According to DFT (r2SCAN), the gallium molybdenum oxide GaMoO₂ in C2/m, no. 12 has a cell volume per atom of 11.8 Å³/atom.

According to DFT (r2SCAN), the cobalt germanide Co₈Ge in I4/mmm, no. 139 has a formation enthalpy of 0.03 eV atom⁻¹.

At the hybrid DFT (HSE06) level, Li₂Se₂O₇ in P1̄, no. 2 shows a theoretical Eg^dir of 5.56 eV, a volumetric mass density of 3.05 g cm⁻³ and an E_compound − E_competing phases of 43 meV atom⁻¹.

At the DFT (r2SCAN) level, Mn₉Si₇N₁₆ in P4̄, no. 81 shows a largest local moment of 3.77 Bohr magnetons, a magnetization of 0.10 T, an absolute DOS spin polarization at EF of 100 % and a min(E_non-FM) − EFM of -346 meV per magnetic atom.

At the UppASD on a fit to orders in HSE06 level, CaMn2As2 in P-3m1 shows a Néel temperature used in the spin-dynamics simulation of 352 K, a highest magnon frequency at 300 K of 12.2 THz and a magnon linewidth at the top of the spin-wave spectrum (300 K) of 3.7 THz.

At the DFT (r2SCAN) level, the hafnium selenide Hf₂Se₃ in Fddd, no. 70 shows a magnetic moment per atom of 0.00 Bohr magnetons per atom.

At the DFT (r2SCAN) level, La2NbO4 in Cm shows a volumetric mass density of 6.61 g cm⁻³, an E_compound − E_competing phases of 99 meV atom⁻¹ and an electronic DOS g(EF) of 0.11 per eV per atom.

At the DFT (r2SCAN) level, K₂ReCl₂F₄ in I4/mmm, no. 139 shows a cell volume per atom of 22.8 Å³/atom.